First-principles data

gaseous IrOF3, name: trifluorooxoiridium / PBE0-D3(BJ)//ωB97X-D3(BJ) / triplet energy relative to the singlet (without ZPE) 0.16 eV
AlN(10-10) passivated with one NH2 group on every outermost Al and one H atom on every outermost N, band of the Al-N stretch of NH2 bonded to Al (mixed with the motion of the slab's own bonds; the lower in wavenumber of 2 such; 2 modes per cell) at the reacting site before the step N-H* + MoO2Cl2 → N-MoO2Cl* + HCl, computational cell 0.9 nm² in area / r2SCAN+rVV10 / min. harmonic freq. in the band 710 cm⁻¹ / highest harmonic frequency in the band 715 cm⁻¹